Crystal & Symmetry & Case & Method & Remark & Result \\
\hline
AlSiTe3 & C2/m & - & HSE06+D3(BJ) & - & calculated smallest direct gap 1.798 eV \\
Ti2CoPtSi2 & R3m & - & OFR2 & - & volume 15.6 Å³/atom \\
Ti6C5N & C2/m & - & SevenNet-0 (machine-learned potential) & without LO-TO splitting & top optical phonon 711 cm-1 \\
WTiCrC3 & P-6m2 & P-6m2 site ordering, fraction of unlike pairs = 14% & PBEsol & - & net moment 0.09 μB/atom \\
CsAuSe2 & P4/mbm & pressure: 1.5 GPa & evGW0@r²SCAN & - & calculated smallest direct gap 2.660 eV \\
CaCu2Sn2 & P4/nmm & - & SevenNet-0 (machine-learned potential) & - & energy of formation -0.31 eV/atom \\
Mg2MoO4 & C2/c & - & PET-OMat-S+D3(BJ) (machine-learned potential) & - & volume 16.3 Å³/atom \\
Rh4Co5Ni & P-6m2 & +3% uniaxial strain along [11-20] & PBEsol & - & lattice constant a 2.588 Å; lattice constant c 20.32 Å; density 10.58 g/cm³; mean distance to the nearest neighbour 2.475 Å; shortest distance from Ni to its first shell of neighbours 2.435 Å; longest distance from Ni to its first shell of neighbours 2.665 Å \\
Ta5WRu6 & Immm & - & r²SCAN & - & elastic Debye temperature 368.0 K \\
Ru4CoAu4 & I4/mmm & (100) in-plane biaxial strain of -2.4% & optB88-vdW & - & calculated band gap 0.00 eV \\
W2SnS6 & P3m1 & (0001) in-plane biaxial strain of -3% & r²SCAN+D3(BJ) & - & volume 18.5 Å³/atom \\
BaLaNiSbO6 & Cm & - & PBEsol+U & - & net moment 0.20 μB/atom \\
GaVSe4 & Pnc2 & - & PBEsol & - & density 5.972 g/cm³; mean distance to the nearest neighbour 2.445 Å; lattice constant a 6.408 Å; lattice constant b 5.279 Å; lattice constant c 7.176 Å; mean distance from the Se site to its first shell of neighbours 2.502 Å \\
Pb2CdO2I2 & C2/m & - & vdW-DF-cx & - & lowest optical phonon at the zone centre (negative if imaginary) 53.17 cm⁻¹ \\
Hf3SSe3Te2 & Cm & under uniaxial strain of -2.25% in the [010] direction, other dimensions fixed & LDA & - & calculated band gap 0.00 eV \\
CaCu4As2 & P42/mnm & - & r²SCAN & - & energy of formation -0.43 eV/atom \\